Calculated properties

* bare TiN (100) substrate, surface Ti atom (bonded to 5 N, and to F of the adsorbate; 0.1 Å below the adsorbate-free surface's top heavy atom; one of 4 alike) beside intact adsorbed HfF4, adsorbed at a surface density of 0.86 × 10¹⁴ per cm²: r²SCAN ΔSCF on r²SCAN+rVV10 geometries (remark: its lab check passed, but had no case like this; its calibration, in a metal, may not carry over) core-level Ti 2p3/2 binding energy (from the Fermi level, calibrated to one measured line) 454.80 eV
* clean (001)-oriented C54 TiSi2 surface, surface Ti atom (bonded to H and 8 Si, and to C of the adsorbate; level with the adsorbate-free surface's top heavy atom; one of 2 alike) beside intact adsorbed GaEt3, adsorbed at a surface density of 0.64 × 10¹⁴ per cm²: PBEsol ΔSCF on r²SCAN+rVV10 geometries (remark: its lab check passed, but had no case like this; the thin slab distorts; the surface is metastable, as it has a lower form; its calibration, in a metal, may not carry over; at best metastable, as a reacted form is lower) core-level Ti 2p3/2 binding energy (from the Fermi level, calibrated to one measured line) 453.81 eV